crystal & symmetry & functional & result \\
\hline
CsLiCdS2 & P3m1, #156 & r2SCAN meta-GGA & hole mass (harmonic mean over directions) 0.814 m_e \\
Ba4N2HCl & R-3m, #166 & DFT (PBEsol) & hole mass (harmonic mean over directions) 1.347 m_e; shear modulus (Hill average) 20.20 GPa; Young's modulus (Hill average) 51.91 GPa; elastic constant C11 70.92 GPa; elastic constant C12 27.53 GPa \\